[r2SCAN+rVV10] initially bare Al(100), after adsorbing 9.4 N per nm², 1.27 nm² cell (remark: a rebuilt layer, which a real surface needn't reach; from a provisional projection): mean ICOHP of the intact back bonds to Al before the modification (surface Al bonded to 1 N of the added atoms) = -1.76 eV, mean ICOHP of the intact back bonds to Al after the modification (surface Al bonded to 1 N of the added atoms) = -1.56 eV